{"formula": "hydroxylated anatase TiO2(001), with 4.7 terminal OH per nm², after adsorbing 4.7 HF per nm²", "case": "1.28 nm² cell", "xc": "HSE06//r2SCAN+rVV10", "remark": "a rebuilt layer, which a real surface needn't reach", "energy of the highest occupied electronic state in the slab's upper half, with the vacuum level at zero [eV]": -7.83, "conduction band minimum of the slab's upper half relative to vacuum [eV]": -4.00}